We ran DFT-r2SCAN on Zr5Sn2C3 in R-3m and found that its shear modulus is 101 GPa, its Young's modulus (Y) is 248 GPa, its Poisson ratio is 0.22, its density ρ is 7.09 g/cc, its bulk modulus of elasticity is 149 GPa and its universal anisotropy index A^U is 0.00.
When TlH$_{2}$PO$_{3}$ in Pna2$_{1}$, No. 33 is calculated with DFT-r2SCAN, the shear modulus is 7.6 GPa, the Young's modulus (Y) is 19.1 GPa, the Poisson ratio is 0.25, the density ρ is 4.69 g/cc, the bulk modulus of elasticity is 12.6 GPa and the universal anisotropy index A^U is 0.45.
When Bi2CuSbS5 in Cmc21 is calculated with DFT-r2SCAN, the shear modulus is 17.4 GPa, the Young's modulus (Y) is 44.5 GPa, the Poisson ratio is 0.28, the density ρ is 5.98 g/cc, the bulk modulus of elasticity is 29.9 GPa and the universal anisotropy index A^U is 1.2.
When In$_{3}$PdIr$_{2}$Y$_{3}$ in P$\bar{6}$2m, No. 189 is calculated with DFT-r2SCAN, the shear modulus is 36.5 GPa, the Young's modulus (Y) is 98.6 GPa, the Poisson ratio is 0.35, the density ρ is 9.55 g/cc, the bulk modulus of elasticity is 111 GPa and the universal anisotropy index A^U is 0.61.
When V$_{2}$PdSe$_{4}$S$_{2}$ in C2/m, No. 12 is calculated with r2SCAN+rVV10, the shear modulus is 22.7 GPa, the Young's modulus (Y) is 58.3 GPa, the Poisson ratio is 0.28, the density ρ is 5.63 g/cc, the bulk modulus of elasticity is 37.5 GPa and the universal anisotropy index A^U is 2.9.
We ran DFT-r2SCAN on RbPtO2 in Cmcm and found that its shear modulus is 13.9 GPa, its Young's modulus (Y) is 36.6 GPa, its Poisson ratio is 0.32, its density ρ is 5.93 g/cc, its bulk modulus of elasticity is 19.5 GPa and its universal anisotropy index A^U is 8.9.
We ran DFT-r2SCAN on orthorhombic Re$_{2}$U and found that its shear modulus is 29.7 GPa, its Young's modulus (Y) is 84.8 GPa, its Poisson ratio is 0.43, its density ρ is 18.6 g/cc, its bulk modulus of elasticity is 184 GPa and its universal anisotropy index A^U is 2.5.
When Rh$_{2}$YCaAs$_{2}$ in P$\bar{3}$m1, No. 164 is calculated with DFT-r2SCAN, the shear modulus is 30.3 GPa, the Young's modulus (Y) is 82.4 GPa, the Poisson ratio is 0.36, the density ρ is 6.57 g/cc, the bulk modulus of elasticity is 87.0 GPa and the universal anisotropy index A^U is 0.81.